Computed values

formula & space group & method & result \\
\hline
intermetallic Rh$_{10}$SnPb & C2/m, #12 & r2SCAN+rVV10 & formation energy -0.06 eV/atom \\
cesium sodium zinc sulfide CsNaZnS$_2$ & C2/c, #15 & DFT-HSE06 & volume 26.7 Å³/atom \\
hafnium niobium carbide Hf$_2$NbC$_3$ & C2/m, #12 & MACE-MPA-0 (machine-learned potential) & volume 12.1 Å³/atom \\
intermetallic Ni$_5$Al$_3$ & Im-3m, #229 & DFT-HSE06 & formation energy -0.53 eV/atom \\